Simulation summary

## In2AlGaO6 (R3, No. 146)
DFT (PBE) results
density: 6.226 g/cm³
nearest-neighbor distance averaged over all atoms: 1.996 angstrom
lattice parameter a: 5.290 angstrom
length of lattice vector c: 13.94 angstrom
mean separation ⟨d⟩ between aluminum and its 6 closest neighbors: 1.966 angstrom
mean separation ⟨d⟩ between gallium and its 6 closest neighbors: 2.063 angstrom

## In2AlGaSb4 (I-4, No. 82)
DFT (PBEsol) results
density: 5.340 g/cm³
nearest-neighbor distance averaged over all atoms: 2.698 angstrom
lattice parameter a: 6.332 angstrom
length of lattice vector c: 12.62 angstrom
mean separation ⟨d⟩ between gallium and its 4 closest neighbors: 2.655 angstrom
mean separation ⟨d⟩ between aluminum and its 4 closest neighbors: 2.672 angstrom

## Ba2ScGaO4F2 (I4/mmm, No. 139)
DFT-LDA results
density: 6.265 g/cm³
nearest-neighbor distance averaged over all atoms: 2.146 angstrom
lattice parameter a: 5.634 angstrom
length of lattice vector c: 8.206 angstrom
mean separation ⟨d⟩ between gallium and its 6 closest neighbors: 1.974 angstrom
mean separation ⟨d⟩ between scandium and its 6 closest neighbors: 2.049 angstrom

## V4Co2Ni2SiGe3 (Fmm2, No. 42)
DFT (PBE) results
density: 6.752 g/cm³
nearest-neighbor distance averaged over all atoms: 2.358 angstrom
lattice parameter a: 7.803 angstrom
b: 7.807 angstrom
length of lattice vector c: 11.06 angstrom
mean separation ⟨d⟩ between silicon and its 4 closest neighbors: 2.345 angstrom